Al2In3Sc3N8 (space group #156), neutral indium-on-aluminum antisite (site 2 of 2), 32-atom cell, from the pure elements | DFT (PBEsol) | formation energy 3.06 eV
SnSc2Mg (space group #123), neutral magnesium-on-scandium antisite, 32-atom cell | DFT (PBEsol) | density of states within about 0.4 eV of the Fermi level 0.900 states/eV per atom
Ag2MgGeTe4 (space group #121), (100) face, 9.5 Å film | HSE06 hybrid DFT | theoretical smallest direct gap 0.958 eV
V2Pd (space group P4/nmm) | DFT (PBEsol) | lattice constant a 2.952 Å | lattice constant c 9.299 Å | density 8.534 g/cm³ | mean distance to the nearest neighbour 2.551 Å | mean distance from V to its 8 nearest neighbours 2.553 Å
PtMoTi3 (space group #63), (110) face, 8.5 Å film | r2SCAN meta-GGA | density of states within about 0.2 eV of the Fermi level 0.883 states/eV per atom
AlCoMnTa (space group #216) | MACE-MPA-0 (machine-learned potential) | longitudinal speed of sound in a polycrystal 5.856 km/s | transverse speed of sound in a polycrystal 3.133 km/s | elastic Debye temperature 441.9 K
Mg2YGa4 (space group C2/c), (100) surface, 8.1 Å film | r2SCAN meta-GGA | theoretical band gap 0.00 eV
Hg3Cd5O8 (space group #1) | r2SCAN+D3(BJ) | theoretical band gap 0.93 eV
Pt4Ti3ZrSi4 (space group #6), neutral platinum vacancy defect (site 3 of 4), 24-atom cell | optB88-vdW | density of states within about 0.4 eV of the Fermi level 0.500 states/eV per atom
Mg3Nb6O11 (space group P-3m1), Er substituting for Nb, 1 in 12 | r2SCAN meta-GGA (remark: doubtful: it includes the strain energy of another functional's geometry) | substitution energy -0.72 eV
IrLaMgGe2 (space group #119) | r2SCAN+SOC (remark: doubtful: it includes the strain energy of another functional's geometry) | formation energy -0.72 eV/atom
ScZr3Sn2 (space group P-4m2), neutral Zr vacancy (8-fold site), 24-atom cell, from the pure elements | vdW-DF3-opt1 (remark: doubtful: it includes the strain energy of another functional's geometry) | formation energy 1.36 eV
Al2FeLaO6 (space group #146) | DFT-LDA (remark: not the ground state) | largest spin moment on one atom 4.099 μB
Ga2In3N5 (space group #44), oxygen substitutional on nitrogen (site 3 of 3), 1 in 15 | r2SCAN meta-GGA | lattice constant a 3.376 Å | lattice constant b 16.99 Å | lattice constant c 4.840 Å | mean distance from the doped site to its 4 nearest neighbours 2.161 Å | change in volume per atom 0.757 %
Sc3As2 (space group #62), (010) face, 7.7 Å film | r2SCAN+D3(BJ) | work function 3.50 eV
Fr3OI (space group #194) | TM (remark: doubtful) | hole mass (harmonic mean over directions) 1.965 m_e